DFT results

DFT-PBEsol predicts that FeCo2 (space group P-3m1) has a net magnetic moment μ of 2.0 Bohr magnetons per atom.

HSE06@PBE gives the neutral F_i defect in Ca3PbF8 (space group P4/mmm) (calculated in a cell of 24 atoms) a calculated maximum bandgap in the neighbourhood of the Fermi energy of 4.875 eV, a calculated occupied-unoccupied gap of 1.052 eV, a net magnetic moment of the simulation cell (spin only) of 0.988 μ_B and a highest spin moment of any atom of 0.282 μ_B.

DFT-PBE gives the (010) facet of TiPdSi2 (space group P21/m) (film 5.3 angstroms in thickness) a mean nearest-neighbour (NN) spacing of 2.449 angstrom, a distance between the top and bottom atomic planes of the slab of 4.123 angstrom and a smallest interatomic separation of 2.360 angstrom.

mBJ predicts that Sr2HfTiO6 (space group I4/m) (remark: doubtful) has a hole conductivity effective mass (directional harmonic mean) of 2.117 m_0.

In the lab, undoped Ge0.8Si0.2 (alloy, Fd-3m) shows a band gap of 0.86 eV (single crystal). PBE0 predicts that the neutral Si_Ge defect (site 4 of 4) in ordered Ge0.8Si0.2 (space group Imma) (calculated in a cell of 30 atoms) has a calculated maximum bandgap in the neighbourhood of the Fermi energy of 1.518 eV and a calculated occupied-unoccupied gap of 1.518 eV.

SevenNet-l3i5 (machine-learned potential) predicts that IrCoNiSi6 (space group I4mm) has an atomic volume of 14 Å^3/atom.

PET-OMat-S (machine-learned potential) predicts that the Na_Hf defect in HfTiN (space group Cmmm) (on 1 of 8 sublattice sites) has a substitutional energy of 3.4 eV.

DFT-PBEsol predicts that LaSnPb2 (space group P4/mmm) (remark: doubtful: the average over energy may be far from the value at the Fermi level itself, and can even change the other way) has a density of states within about 0.4 eV of the Fermi energy of 0.624 states/eV per atom.